{"formula": "Pt3Rh3Mg4In2", "sg": "P4/mmm", "case": "1 + 1 superlattice", "xc": "DFT (PBEsol)", "G_Hill [GPa]": 60.94, "VRH Young's modulus [GPa]": 160.0, "elastic stiffness c11 [GPa]": 237.8, "elastic stiffness c12 [GPa]": 67.20, "elastic stiffness c13 [GPa]": 126.6, "elastic stiffness c33 [GPa]": 164.8}
{"formula": "orthorhombic Ca2PdIrIn", "sg": "Pmmn, orthorhombic", "case": "2/2 superlattice", "xc": "SOGGA11", "remark": "doubtful: it includes the strain energy of another functional's geometry", "formation energy [eV atom⁻¹]": -0.54}
{"formula": "trigonal Ge2InGaBi2Se2", "sg": "P3m1, trigonal", "case": "1/1 superlattice", "xc": "rev-vdW-DF2", "cell volume per atom [A^3/atom]": 29.4}
{"formula": "monoclinic Hf3Zr3Pt4Ni2", "sg": "Pm, monoclinic", "case": "1/1 superlattice", "xc": "DFT (PBEsol)", "average DOS within approximately ±0.4 eV of the Fermi level [states/eV per atom]": 0.723}